First-principles data

At the PBEsol+DMFT at 600 K with U = 6.8 eV, paramagnetic level, V2MnO4 (space group #88) (u: 6.8, double counting: following, kelvin: 600) shows an energy gap from paramagnetic DMFT of 1.0 eV, a largest long-time local moment (z component, paramagnetic DMFT) of 4.8 μ_B and a highest DMFT-calculated instantaneous local moment along the quantization axis of 4.84 μ_B.
Experiment gives NiCr2O4 (spinel, Fd-3m) an optical gap of 1.8 eV (ceramic, 298 K, UV-Vis absorption). According to PBEsol+DMFT at 600 K, paramagnetic, NiCr2O4 (space group I41/amd) (double counting: following, kelvin: 600) has an energy gap from paramagnetic DMFT of 2.5 eV, a largest long-time local moment (z component, paramagnetic DMFT) of 2.9 μ_B and a highest DMFT-calculated instantaneous local moment along the quantization axis of 3.05 μ_B.
According to PBEsol+DMFT at 600 K with a fixed double counting, paramagnetic, Co3LiS8 (space group #148) (double counting: fixed, kelvin: 600) has an energy gap from paramagnetic DMFT of 0.0 eV, a DMFT mass enhancement 1/Z of 2.0, a γ_DMFT per f.u. of 43.4 mJ/(mol K²), a largest long-time local moment (z component, paramagnetic DMFT) of 0.5 μ_B and a highest DMFT-calculated instantaneous local moment along the quantization axis of 1.43 μ_B.
According to PBEsol+DMFT at 600 K with U = 5.8 eV, paramagnetic, CdCl2-type MnCl2 (u: 5.8, double counting: following, kelvin: 600) has an energy gap from paramagnetic DMFT of 5.3 eV, a largest long-time local moment (z component, paramagnetic DMFT) of 4.9 μ_B and a highest DMFT-calculated instantaneous local moment along the quantization axis of 4.88 μ_B.